DFT results

| Crystal | Case | Method | Remark | RA_↑ [fΩ m²] | Specific resistance of the spin-down channel [fΩ m²] |
|---|---|---|---|---|---|
| substitutional Mn (Ni site) at the (101) twin boundary of NiSi in the MnP structure | solute coverage of 0.99 nm⁻² | LDA + Landauer transport | the same calculation in r2SCAN missed its lab check on pure metals' clean boundaries; a lower structure may exist; the solute hardly binds there; the solute's site lies off the boundary plane; the functionals differ widely on the added resistance; what a magnetic solute adds depends strongly on the functional; may not be converged | 2.76 | 3.37 |
| Mo segregated at the fcc Cu Σ5 (210)[001] symmetric tilt GB | solute in place of Cu, solute density per area 1.17 nm⁻² | LDA + Landauer transport | the same calculation in r2SCAN missed its lab check on pure metals' clean boundaries; what a magnetic solute adds depends strongly on the functional; the functionals differ on the solute's moment; may not be converged; its magnetic state is unsure | 0.940 | 0.940 |
| Co-doped Σ9 (221)[1-10] symmetric tilt grain boundary in fcc Rh | solute in place of Rh, solute density per area 4.62 nm⁻² | PBEsol + Landauer transport | the same calculation in r2SCAN missed its lab check on pure metals' clean boundaries; the functionals differ widely on the added resistance; what a magnetic solute adds depends strongly on the functional; may not be converged | 0.818 | 0.892 |